DFT results

We ran r²SCAN on ScMoFe4 (F-43m, No. 216) and found that its main component Vzz of the EFG tensor at Sc is 0.00 ×10²¹ V/m², its main component Vzz of the EFG tensor at Mo is 0.00 ×10²¹ V/m², its main component Vzz of the EFG tensor at Fe is -6.09 ×10²¹ V/m² and its quadrupole asymmetry parameter for iron is 0.00.
When RbTlSiSeS2 (C2/m) is calculated with r2SCAN+rVV10, the average Rb Bader charge is 0.83 e, the average Tl Bader charge is 0.58 e, the average Si Bader charge is 2.57 e, the average Se Bader charge is -1.19 e and the average S Bader charge is -1.39 e.
When La2ThSe5 (Pnma) is calculated with r2SCAN+rVV10, the ΔHf is -2.3 eV per atom.
We ran r²SCAN on Mg3RuRh2In3 (P-62m, No. 189) and found that its R(450 nm) is 53 %, its R(550 nm) is 53 %, its R(633 nm) is 56 % and its R(650 nm) is 57 %.